crystal & space group & system & observed & functional & remark & ε(0) \\
\hline
LiNbRuGe & F-43m & - & - & DFT (PBEsol) & - & 42.8 \\
Na2Nb2Se3S & P3m1 & - & - & DFT (PBEsol) & doubtful & 13.7 \\
Zr2N2O & I4/mmm & - & - & DFT (PBEsol) & - & 15.0 \\
CdMg5S5Se & #156 & - & - & DFT (PBEsol) & - & 7.3 \\
Ti2N2S & #36 & +1% [001] uniaxial strain & - & DFT (PBEsol) & - & 15.0 \\
double perovskite Ba2MgUO6 & - & +1% (111) biaxial strain & - & DFT (PBEsol) & - & 23.2 \\
KInCl3 & #148 & - & - & N12 & - & 11.6 \\
KCNS & Pbcm & +3% uniaxial strain along [100], other dimensions held & unstrained KCNS (Pbcm): static permittivity 7.9 (298 K, at 2 MHz) & DFT (PBEsol) & - & 6.7 \\
KBaSb & F-43m & - & - & DFT-LDA & doubtful & 9.6 \\
Li6WO6 & #148 & in the Li6UO6 lattice & - & r2SCAN meta-GGA & - & 11.7 \\
Cs2UO2Cl4 & C2/m & +3% biaxial strain in the (010) plane & - & r2SCAN meta-GGA & - & 6.7 \\
Ag2AlGaS4 & I-42m & - & - & DFT (PBEsol) & doubtful & 9.2 \\
KSrCO3F & P-6m2 & - & - & DFT (PBEsol) & - & 13.2 \\
LiC2S2 & #12 & - & - & DFT (PBEsol) & - & 10.0 \\
RbNCO & #160 & in the KNCO lattice & - & r2SCAN meta-GGA & - & 3.4 \\
MgZnSSe & #6 & -1.6% (001) biaxial strain & - & DFT (PBEsol) & - & 8.2 \\
AgNa2Cl3 & P-3m1 & - & - & DFT (PBEsol) & - & 7.7 \\
NaNCO & #160 & - & - & DFT (PBEsol) & - & 4.4 \\
InGaMgO4 & R3m & - & - & DFT (PBEsol) & - & 9.9 \\
Sr4CaS5 & #139 & - & - & DFT (PBEsol) & - & 12.2 \\
TiSiO4 (titanium orthosilicate) & #47 & -2% (001) biaxial strain & Ti0.5Si0.5O2 (alloy): static permittivity 23 (sol-gel film calcined at 600 C, 0.5 kHz to 13 MHz, approximate) & DFT (PBEsol) & doubtful & 94.4 \\
La2ScAlO6 & #12 & - & - & DFT (PBEsol) & - & 29.3 \\
LiSbF6 (lithium antimony hexafluoride) & #225 & - & - & DFT (PBEsol) & - & 5.0 \\
SrLaAlO4 (lanthanum strontium aluminate) & #107 & - & SrLaAlO4 (tetragonal, I4/mmm): static permittivity 16.8 (approximate) & DFT (PBEsol) & - & 21.2 \\
ScGa2AlN4 & #82 & - & - & DFT (PBEsol) & - & 10.9 \\
anti-CdCl2-type dicesium oxide & - & (0001) in-plane biaxial strain of +3%, no out-of-plane cell relaxation & - & DFT (PBEsol) & - & 11.9 \\
LiTaPtZn & F-43m & - & - & N12 & doubtful & 30.5 \\
C16H22Br6F2Sb2Sn & P-1 & - & - & r²SCAN+D3(BJ) & - & 4.8 \\
RbAlHf2O6 & #123 & - & - & DFT (PBEsol) & - & 22.4 \\
Li6UO6 (hexalithium uranate) & #166 & - & - & DFT (PBEsol) & - & 6.9 \\
AuScO2 & R-3m & - & - & r²SCAN+D3(BJ) & - & 13.4 \\
double perovskite Ba2UZnO6 & - & (001) in-plane biaxial strain of +4.5%, no out-of-plane cell relaxation & - & r2SCAN meta-GGA & - & 81.3 \\